DFT results

- InGaZnO4 (P2/m), (N_O + Si_Ga) complex, Ga and Zn ordered in rows, charge 0, on the O site with 2 Ga at 1.90 Å and 2 Zn at 1.99 to 2.34 Å, atom: O with 1 Si at 1.66 Å and 2 Zn at 2.03 to 2.05 Å, 1.7 Å from the defect: HSE06 ΔSCF on r2SCAN geometries (remark: such values missed their lab check) O 1s binding energy shift with respect to the corresponding site in the pristine bulk 0.46 eV, O 1s XPS chemical shift vs. the mean of all oxygen sites in the defect-free crystal 0.53 eV
- α-cristobalite SiO2(101) with 4.9 Q³ silanols/nm², O atom (in Cl3H3HfO4Ta; bonded to H, Ta and Hf) of the adsorbed product of the step Ta-O-H* + HfCl4 → Ta-O-HfCl3* + HCl (earlier: TaCl5 binds at O-H and loses Cl as HCl, then H2O replaces the grafted group's Cl with OH, releasing HCl (four times)), surface coverage 0.61 nm⁻²: HSE06 ΔSCF on r2SCAN+rVV10 geometries (remark: not checked against measurements; the product may have lower forms) shift in O 1s core ionisation energy relative to oxygen attached to 2 H in H2O gas -1.61 eV